compound & symmetry & case & functional & remark & result \\
\hline
ZrNbSe$_4$ & No. 119 & -1.5% [001] uniaxial strain, lateral dimensions fixed & TASK & - & electronic density of states near the Fermi level (within about 0.2 eV) 0.362 states/eV per atom \\
ScCu$_3$ & No. 194 & in the unit cell of ScRh$_3$ & PBEsol & - & electronic density of states near the Fermi level (within about 0.2 eV) 0.587 states/eV per atom \\
TiMoCo$_6$ & No. 123 & in the unit cell of TiMoRu$_6$ & LDA & - & electronic density of states near the Fermi level (within about 0.2 eV) 1.217 states/eV per atom; electron spin polarization in an energy window around E$_F$ -69.35 %; highest spin magnetic moment among all atomic sites 0.941 Bohr magnetons \\
Al2C & P-3m1 & - & HISS & - & electronic density of states near the Fermi level (within about 0.2 eV) 0.271 states/eV per atom \\
WMoGe$_4$ & No. 12 & - & r2SCAN-L & - & electronic density of states near the Fermi level (within about 0.2 eV) 0.219 states/eV per atom \\
HfMoS$_3$Te & No. 156 & - & r2SCAN & - & electronic density of states near the Fermi level (within about 0.2 eV) 0.303 states/eV per atom \\
Ti4ZnC2Sb & P-6m2 & on the lattice of Ti4AuC2Sb & LAK & - & electronic density of states near the Fermi level (within about 0.2 eV) 0.460 states/eV per atom \\
CoSn$_2$ & No. 140 & - & MS2 & - & electronic density of states near the Fermi level (within about 0.2 eV) 0.428 states/eV per atom \\
ZrMo & No. 129 & - & r2SCAN & - & electronic density of states near the Fermi level (within about 0.2 eV) 0.962 states/eV per atom; free-carrier plasma energy averaged over all directions 5.192 eV; ab-plane unscreened plasma frequency 5.564 eV; intraband plasma energy for polarisation parallel to the c axis 4.352 eV; direction-averaged resistivity scaling figure of merit (ρ$_{0λ}$) 9.200 10⁻¹⁶ Ω m²; basal-plane ρλ 7.917 10⁻¹⁶ Ω m² \\
Ta$_3$Cu & No. 123 & - & LDA (VWN) & - & electronic density of states near the Fermi level (within about 0.2 eV) 0.972 states/eV per atom; mean carrier speed at the Fermi energy 3.476 10⁵ m/s \\
ZrRu4Si3 & P4/mmm & on the lattice of ZrRu4Al3 & PBEsol & - & electronic density of states near the Fermi level (within about 0.2 eV) 0.219 states/eV per atom \\
Ru6Ge2Si & P-6 & - & SOGGA & - & electronic density of states near the Fermi level (within about 0.2 eV) 0.807 states/eV per atom \\
TiN & No. 194 & starting from the P63/mmc structure & HSE06 & - & electronic density of states near the Fermi level (within about 0.2 eV) 0.390 states/eV per atom; mean carrier speed at the Fermi energy 6.031 10⁵ m/s \\
NbW & No. 221 & - & r2SCAN & - & electronic density of states near the Fermi level (within about 0.2 eV) 0.639 states/eV per atom; mean carrier speed at the Fermi energy 7.687 10⁵ m/s; free-carrier plasma energy averaged over all directions 8.247 eV; direction-averaged resistivity scaling figure of merit (ρ$_{0λ}$) 6.819 10⁻¹⁶ Ω m²; relative total energy (Cmmm phase taken as zero) 5.28 meV/atom \\
TiMoCu$_2$Ge$_4$ & No. 99 & - & PBEsol & - & electronic density of states near the Fermi level (within about 0.2 eV) 0.329 states/eV per atom; G$_{VRH}$ 79.39 GPa; modulus of elasticity (Hill average) 202.4 GPa; stiffness matrix element C11 229.8 GPa; stiffness matrix element C12 131.1 GPa; stiffness matrix element C13 100.4 GPa \\
Al$_3$NPSb & No. 156 & in the unit cell of Ga$_3$NPSb & PBEsol & doubtful & electronic density of states near the Fermi level (within about 0.2 eV) 0.246 states/eV per atom; intraband plasma energy for polarisation parallel to the c axis 2.023 eV; c-axis resistivity–mean free path product 54.31 10⁻¹⁶ Ω m² \\